First-principles data

Ti2W2Co2CuPt [Fmmm] / SevenNet-l3i5 (machine-learned potential) (remark: doubtful: it relaxed to a cell whose proportions differ from the given one's by over 8%) / E_form -0.2 eV atom⁻¹
LaSc2Br3At6 [Cm, #8] / HSE06+D3(BJ) / calculated smallest direct gap 1.918 eV
TaRuPtNi [Pmmm, #47] / SCAN (remark: doubtful: it includes the strain energy of another functional's geometry) / E_form -0.6 eV atom⁻¹
Bi2RuAlO6 [R-3] / TM / DOS within ~0.4 eV of EF 0.350 states/eV per atom / DOS spin polarization near EF -72.31 % / max. atomic spin moment ms 0.717 μB
Fe6SiGe2 [P-62m, #189] / PBEsol / a-axis lattice constant 6.445 Å / unit-cell parameter c 2.930 Å / D_calc 8.008 g/cc / average nearest-neighbor distance 2.357 Å
BeZnS2 [P-4m2, #115] / DD-r2SCANH / calculated smallest direct gap 4.699 eV
Ge5C3 [I-42m, #121], on the lattice of Si5C3 / PBE0 / calculated smallest direct gap 1.587 eV
AuAg4Sn [C2/m] / HSE06 / DOS within ~0.2 eV of EF 0.242 states/eV per atom / Hill-averaged shear modulus GH 29.66 GPa / Young's modulus (Voigt–Reuss–Hill average) 80.30 GPa / Voigt-Reuss-Hill Poisson ratio ν_VRH 0.354 / longitudinal sound velocity vl (polycrystalline) 3.426 km s⁻¹ / transverse elastic wave velocity in the polycrystal 1.630 km s⁻¹
MgTaNi2 [P4/mmm] / TPSS / DOS within ~0.2 eV of EF 0.591 states/eV per atom / Fermi-surface average of vF 3.776 10⁵ m/s
CdIn4Bi4S [R3m, #160] / r2SCAN (remark: without LO-TO splitting) / highest-frequency Γ mode without LO–TO splitting 279 cm⁻¹
SrErIr4 [F-43m, #216] / HSE06 (remark: doubtful: the run may have ended in a false, metastable or unconverged electronic or spin state) / DOS spin polarization near EF 34.99 %
Ca2La2O2S3 [C2/m, #12] / PBEsol (remark: doubtful: it relaxed to a cell whose proportions differ from the given one's by over 8%) / me* 1.02 m₀